Calculated properties

Task: estimate the r²SCAN+rVV10 result for hexagonal Hf3 Te4 (#176) (remark: metallic, and in good metals electrons carry most of the heat).
Answer: bulk-to-shear modulus ratio 1.68, vl 3.41 km s⁻¹, transverse acoustic velocity 1.96 km s⁻¹, Debye velocity 2.18 km s⁻¹, Debye temperature TD 212 K and minimal lattice thermal conductivity (k_min) 0.43 W/(m·K)